Calculated properties

With harmonic transition-state theory on RPBE//rev-vdW-DF2, we obtain for the Al(C2H5)3Cl* + Ti(CH3)Cl2* ⟶ Al(C2H5)2Cl* + Ti(C2H5)(CH3)Cl2* step at the Al-terminated γ-TiAl (110) slab (remark: may include the slab's own magnetism) a log10(kf/s⁻¹) at 200 °C, per site at unit coverages of 3.2, a log10(kf/s⁻¹) at 300 °C, per site at unit coverages of 4.6 and a log10(kf/s⁻¹) at 400 °C, per site at unit coverages of 5.6.
With ωB97X-D3(BJ), we obtain for gaseous AlH2F (name: fluorodihydridoaluminium) a centre-to-ligand Al–H distance of 1.572 angstrom, a distance between Al and F of 1.656 angstrom, a F–Al–H interatomic angle of 117 deg and an angle between two Al–H bonds of 126 deg.
With r2SCAN+rVV10, we obtain for a short-circuited Ru(0001)/Hf0.5Zr0.5O2(111)/Ru(0001) capacitor with a polar Pca2_1 film (6 cation planes thick, ordered alloy, hcp Ru strained to fit the film, abrupt single-domain model, polarization counted from cubic fluorite, polarized from bottom to top, with one O vacancy just above cation plane 1 from the bottom (by its place in the cubic fluorite), on a site that is fourfold in the bulk, one per 45 Å², neutral cell, planes counted from the interface that the polarization points away from) (remark: not checked against measurements) a N(EF) in cation plane 1 of 0.11 per eV per cation, a N(EF) in cation plane 2 of 0.0060 per eV per cation, a N(EF) in cation plane 3 of 0.00035 per eV per cation, a N(EF) in cation plane 4 of 0.00038 per eV per cation, a N(EF) in cation plane 5 of 0.0069 per eV per cation and a N(EF) in cation plane 6 of 0.13 per eV per cation.
With one-shot HSE06 on r2SCAN+rVV10 orbitals and geometries, we obtain for a free-standing (110) film of 5 cation layers cut from α-PbO2-type (Pbcn) GeO2 (indexed on a 4.3 × 5.3 × 4.8 Å cell, bare) (remark: not checked against measurements; the k-mesh can miss a band edge) an ionisation potential averaged over the two faces of 8.86 eV, an average electron affinity (EA) of the top and bottom surfaces of 5.24 eV and a computed E_gap (counting any surface states) of 3.63 eV.
Calculations on a surface Co atom (bonded to 7 Si, and to Zr of the adsorbate; 0.6 Å below the adsorbate-free surface's top heavy atom; one of 3 alike) beside reacted ZrCl4 (split into Cl3Zr (on Co and Si) and Cl (on Co and Si)) on clean Si-Co-Si trilayer-terminated CoSi2(111) (0.91 nm⁻² coverage) with RPBE ΔSCF on r2SCAN+rVV10 geometries (remark: its lab check passed, but had no case like this; its calibration, in a metal, may not carry over; other products may be lower) yield a Co 2p3/2 BE (vs. EF, one-point calibration to experiment) of 778.46 eV.
With r2SCAN+rVV10, we obtain for a freestanding HfO2 membrane with (011) faces and 8 cation layers, derived from the polar oIII polymorph (Pca2_1) (P along c, 1 Cl⁻ added to the P+ surface and 1 H⁺ to the P− surface per 37 Å²) (remark: not checked against measurements) an eff. coordination no., cation layer 7 from the positive-polarization side of 6.9 and an eff. coordination no., cation layer 8 from the positive-polarization side of 5.3.
Calculations on 3-hexyne adsorbed on amorphous SiO2 with 2.1 OSiMe3 and 2.1 OH per nm² (coverage 0.69 per nm², reacted: C7H13 (with CH3 from the surface, on Si)) with ωB97M-V//r2SCAN+rVV10 (remark: not checked against measurements; one small patch, and a learned potential made the glass; the surface is metastable, as it has a lower form; other products may be lower) yield a reactive adsorption energy relative to the gas-phase molecule (negative = exothermic) of -1.59 eV.
With rev-vdW-DF2, we obtain for the reaction MoH2Cp2* → MoH2(Cp)* + (Cp)* on Mo/N-terminated β-Mo2N(001) (remark: this method puts whole depositions too far uphill) a reaction energy with each species adsorbed separately of -0.38 eV.
Calculations on interstitial Ag in amorphous Ru37Ta37N26 (relaxed from the largest voids, site-averaged) with PBEsol on r2SCAN geometries (remark: not checked against measurements; a learned potential made the glass) yield a solution energy with respect to elemental bulk Ag of 2.04 eV.
Calculations on the reaction Ti(NMe2)4 → C8H23N4Ti* + H* (by C-H scission; Ti(NMe2)4 = tetrakis(dimethylamido)titanium) on bare W(110) (1.13 nm² cell) with r2SCAN+rVV10 yield a transition-state Bader charge of the reacting W atom of 0.18 e, a transition-state Bader charge of the reacting C atom of 0.16 e and a transition-state Bader charge of the reacting H atom of -0.15 e.
Calculations on the reaction Zr* + 4 F* + HCl(g) → Zr vacancy + ZrF3Cl(g) + HF(g) at a top Zr atom (originally bonded to already come out onto the surface, 6.4 Å from its site, and has 6 F) on fluorinated monoclinic ZrO2(-111) surface at a F coverage of 18.0 nm⁻² (rebuilt surface structure, A_cell = 1.33 nm²) with RPBE//r2SCAN+rVV10 (remark: r2SCAN+rVV10 missed its lab check on which materials etch; the surface has many rebuilt forms, and lower ones may exist; the surface is metastable, as it has a lower form) yield a ΔE_rxn per atom removed (overall reaction) of 1.13 eV.
Calculations on the reaction Ru(C2H5)Cp(CO)2* + O* → Ru(cyclo[CCHCHCHCH])(C2H5)(CO)2* + OH* on Ru(0001) with harmonic transition-state theory on r2SCAN+rVV10//rev-vdW-DF2 (remark: the same calculation in rev-vdW-DF2 missed its lab check on barriers) yield a log10(kf/s⁻¹) at 200 °C, per site at unit coverages of 1.2, a log10(kf/s⁻¹) at 300 °C, per site at unit coverages of 3.2 and a log10(kf/s⁻¹) at 400 °C, per site at unit coverages of 4.7.